Computed values

Compound & Space group & Case & lab value & Theory & Remark & Result \\
\hline
Ga3IrNi2 & #65 & - & - & r2SCAN & - & net magnetic moment μ 0.00 Bohr magnetons per atom \\
kyanite (Al2SiO5) & P-1 & - & band gap 9.4 eV (kyanite, 300 K, normal-incidence specular reflectance) & HSE06 & - & computed direct band gap 7.89 eV \\
Zn8MgCuS9I & #26 & (010) surface plane & - & r2SCAN+rVV10 & - & ionization energy 4.39 eV \\
Ta2MgN4 & #63 & (131) surface plane & - & r2SCAN & - & E_surf 1.67 J m⁻² \\
La2ZnO4 & I4/mmm & (103) surface & - & r2SCAN & - & ionization energy 4.76 eV \\
Pd25Cu6TlS14 & #6 & - & - & r2SCAN & - & formation energy from the elements -0.31 eV/atom \\
Si3O11P2 & #165 & (0001) surface plane, alternative slab cut & - & r2SCAN+rVV10 & may be polar & E_surf 2.84 J m⁻² \\
FeMgGe2 & #55 & - & - & r2SCAN & - & shear modulus G 42 GPa; modulus of elasticity in tension 107 GPa \\
Al4GaNa8HSi6BO26F & #1 & (101) surface plane & - & r2SCAN & - & E_surf 1.07 J m⁻² \\
AlZnPt2 & #123 & - & - & r2SCAN+rVV10 & - & V/N 14.1 Å³/atom \\
Li2CuO2 (lithium cuprate) & #71 & (011) surface plane & - & r2SCAN+U & - & E_surf 1.32 J m⁻² \\
Nb5InTe3 & #8 & (001) surface plane & - & r2SCAN+rVV10 & - & E_surf 0.71 J m⁻² \\
Al3CaTlSi5O16 & #2 & - & - & r2SCAN+rVV10 & - & bulk modulus B 71 GPa \\
Bi2OSe2 & #129 & - & - & r2SCAN+rVV10 & - & net magnetic moment μ 0.00 Bohr magnetons per atom \\
Li2NiZnSb2 & I-42d & (101) surface & - & RPBE & - & ΔE_H (RPBE) -0.40 eV \\
tetragonal sodium thiophosphate & #114 & - & - & HSE06 & - & net magnetic moment μ 0.00 Bohr magnetons per atom \\
Sc4C2SbHF & #186 & - & - & r2SCAN & - & V/N 14.3 Å³/atom \\
GaCsS2-mC16 & - & - & - & r2SCAN+rVV10 & - & computed VBM–CBM gap 3.75 eV \\
Ti9Bi4O18 & #2 & - & - & PBEsol & - & shear modulus G 20 GPa; modulus of elasticity in tension 50 GPa \\
Sr3Cl2F4 & I4/mmm & anion: Cl & - & r2SCAN+rVV10 & - & ΔE_hydrolysis (to HCl) 1.13 eV per H₂O \\
Al44GaLaSi14 & #83 & - & - & r2SCAN & - & V/N 15.8 Å³/atom \\
HgZn2Be2S5 & P2/c & - & - & HSE06 & - & computed direct band gap 3.09 eV \\
CaSc2Te4 & P2/m & interstitial H & - & r2SCAN+rVV10, against HSE06's band edges & - & ionisation energy of the defect's deepest level with respect to the closer band edge 0.32 eV; position of the defect's donor level below E_CBM 0.32 eV; EA − EV 0.53 eV; defect formation energy of interstitial hydrogen in the +1 charge state for EF at the top of the valence band 1.17 eV \\
BaZr2RuGe & P4/nmm & - & - & PBEsol & - & V/N 24.9 Å³/atom \\
Pa4Tl11LiF32 & #8 & - & - & PBE0 & - & computed VBM–CBM gap 5.36 eV \\
Ir2Nb7B10 & #65 & - & - & r2SCAN & - & net magnetic moment μ 0.00 Bohr magnetons per atom \\
Ti12Zr4Pb16O47Se & #107 & - & - & r2SCANh & - & formation energy from the elements -2.54 eV/atom \\
orthorhombic germanium monosulfide & - & - & formation enthalpy -0.358 eV/atom (orthorhombic) & r2SCAN+D4 & - & formation energy from the elements -0.28 eV/atom \\
GaBeZnPN4 & #7 & - & - & HSE06 & - & net magnetic moment μ 0.00 Bohr magnetons per atom \\
kesterite SnZnCuAgSe4 & - & - & - & r2SCAN+rVV10 & - & formation energy from the elements -0.43 eV/atom \\
Bi2Ac3 & #166 & - & - & optB86b-vdW & - & V/N 43.3 Å³/atom \\
CdPbBr4 & #19 & (211) surface plane & - & r2SCAN+rVV10 & perhaps lowered by a distortion & E_surf 0.28 J m⁻² \\